DFT results

harmonic transition-state theory on r2SCAN+rVV10//rev-vdW-DF2 predicts that the reaction CH2NH2* → CH2* + NH2* on Al/Cu-terminated η2-CuAl(001) (axes b < c < a) (remark: the same calculation in rev-vdW-DF2 missed its lab check on barriers) has a log10 of the forward rate constant in s⁻¹ at 200 °C of -1.3, a log10 of the forward rate constant in s⁻¹ at 300 °C of 1.6, a log10 of the forward rate constant in s⁻¹ at 400 °C of 3.6 and a log10(k_rev/s⁻¹) at 300 °C, per site at unit coverages of -2.0. DD-RSH-CAM predicts that the palladium interstitial in low quartz (silicon(IV) oxide) has a dNN(Pd–O) at q = +3 of 1.92 Å. LAK on r2SCAN geometries predicts that an O atom (bonded to 3 Ga; 3.71 Å from the defect) at an O vacancy holding one H (charge -1; as H on metal; the missing O was bonded to 2 Ga and 1 Zn; nearest metals Ga at 1.3 Å, Ga at 1.7 Å, Zn at 2.1 Å, Ga at 3.0 Å and Ga at 3.5 Å) in amorphous mixed oxide of indium, gallium and zinc in the atomic proportions 1:4:1 (remark: such values missed their lab check; a learned potential made the glass; metals trap two of the electrons, and in HSE06 such forms are almost never as stable as charge +1) has a ¹⁷O quadrupolar coupling constant C_Q of 4.96 MHz. r2SCAN+rVV10 on r2SCAN geometries gives one impact of a neutral 25 eV Ar atom on clean Si(100)-p(2×2) with buckled dimers (incident at 75° from the normal, on a line that passes 0.90 Å from Si at the top and 1.96 Å from Si 0.7 Å below the top, slab at 0 K, at the moment of the greatest force on the projectile) (remark: not checked against measurements; one trajectory, not a mean) a potential energy with respect to the substrate at rest and the projectile at infinite separation of 4.40 eV. PBEsol ΔSCF on r2SCAN+rVV10 geometries gives an O atom (in HO2; bonded to H and O, and to Ti of the surface; donating an H bond to O) of the adsorbed product of the step OH* + H2O2 → OOH* + H2O on hydroxylated anatase TiO2(001) surface (4.7 terminal OH/nm²) (adsorbate coverage of 0.78 per nm²) (remark: the real surface's full reconstruction is left out; the product may have lower forms; less sure, as electrons probably drifted into a level that the hole pulls down) an O 1s binding energy (referenced to the vacuum level of the adsorbate-free surface, calibrated to one measured line) of 539.22 eV and an O 1s relative binding energy (substrate line set to zero) of 3.53 eV. ωB97M-V//ωB97X-D3(BJ) predicts that the gas-phase dissociative ionization e⁻ + SbCl2(NHtBu) → SbCl(NHtBu) + Cl⁺ + 2 e⁻ (remark: not checked against measurements) has a reaction threshold energy from thermochemistry at 0 K of 16.48 eV. r2SCAN-D4/SMD//B3LYP-D4 predicts that the aqueous HF + H3O⁺ etch step on an oxidized Ge nitride surface (cluster GeF3-NH2, Ge-N bond broken) (3 additional explicit water molecules, 1 M preassociated etchant, associative pathway) (remark: this method missed its lab check) has a Gibbs free energy of the reactant complex relative to the separated reactants at 25 °C of 23.6 kJ/mol, a Gibbs free energy difference ΔG at 25 °C of transition state 1 (Ge-F formation accompanied by H transfer) with respect to the sum of the isolated reactants of 30.6 kJ/mol, a Gibbs free energy of the first intermediate (adduct) relative to the separated reactants at 25 °C of -15.2 kJ/mol, a relative Gibbs energy of the adduct INT2 (25 °C, separated reactants as zero) of -54.7 kJ/mol, a ΔG(TS3) vs. separated reactants (Ge–O formation, H transfer, 25 °C) of -48.4 kJ/mol and a ΔG(INT3, adduct) vs. separated reactants at 25 °C of -97.5 kJ/mol. r2SCAN on HSE06 geometries gives a vacancy–tungsten defect pair (V_O–W_Hf) in monoclinic hafnium(IV) oxide (charge -2, spin 1, on the O site with 3 Hf at a mean 2.08 Å, about C1 symmetry, nucleus: O with 3 Hf at 2.05 to 2.12 Å, 3.31 Å from the atom with the most spin) (remark: the ground state is unsure) an e²qQ/h for ¹⁷O of -0.41 MHz and a net spin within the atom's Voronoi cell of 0.032 electrons.